DFT results

We ran r²SCAN on the Fᵢ-Fᵢ complex in 4H-silicon carbide (4H polytype, charge 0, C1 symmetry, atom: the defect's F nearest to C, with 1 C and 1 Si as neighbours) and found that its bond angle C-F-Si is 134 degrees.